Crystal; Space group; Case; Theory; Remark; Result
titanium monoaluminide; P4/mmm; L10 structure, in shear on (001) along [100], other stresses relaxed; r2SCAN meta-GGA; "not checked against measurements; run without spin, though a magnetic state lies lower at the highest stress; approximate; only a few wavevectors were tested"; "true stress at the first instability (by a soft phonon) 17.4 GPa; engineering shear strain at the first instability 19.1 %"
zirconium monocarbide; Fm-3m; in tension along [110], other stresses relaxed; r2SCAN meta-GGA; "not checked against measurements; approximate; only a few wavevectors were tested"; "true stress at the first instability (by a soft phonon) 41.9 GPa; engineering tensile strain at the first instability 14.6 %"
TiN; Fm-3m; in shear on (111) along [1-10], other stresses relaxed; r2SCAN meta-GGA; "not checked against measurements; approximate; only a few wavevectors were tested"; "true stress at the first instability (by a soft phonon) 31.0 GPa; engineering shear strain at the first instability 17.7 %"
CoAl; Pm-3m; in tension along [221], other stresses relaxed; r2SCAN meta-GGA; "not checked against measurements; run without spin, though a magnetic state lies lower at the highest stress; approximate; only a few wavevectors were tested"; "true stress at the first instability (an elastic one) 32.8 GPa; engineering tensile strain at the first instability 17.0 %"